a-In–Ga–Zn–O with cation ratio In:Ga:Zn = 2:1:2, O atom (bonded to 2 In and 2 Ga; 3.39 Å from the defect) at an O vacancy with one H 3.5 Å away (charge -1; as H on metal; the missing O was bonded to 2 In and 1 Zn; the metals nearest to the vacant site are In at 1.6 Å, Zn at 1.7 Å, Zn at 1.8 Å, In at 3.6 Å and Zn at 4.0 Å) by LAK on r2SCAN geometries (remark: such values missed their lab check; a learned potential made the glass; metals trap two of the electrons, and in HSE06 such forms are almost never as stable as charge +1) → ¹⁷O NMR quadrupolar coupling parameter C_Q 1.55 MHz
Si-O bond breaking by H2O in the water-solvated Si(OH)2F-OSi(OH)3 cluster model of SiO2, 2 further explicit waters, in pure water, associative path by DLPNO-CCSD(T)/CBS//B3LYP-D4 plus ωB97M-V/SMD solvation (remark: this method missed its lab check; in ωB97M-V/SMD it lies below a neighboring minimum, so is no barrier from that side) → ΔG‡(TS2, H transfer) measured from the separated reactants at 25 °C 61.3 kJ/mol, relative Gibbs energy of the third transition state (hydrogen transfer, 25 °C, separated reactants = 0) 68.4 kJ/mol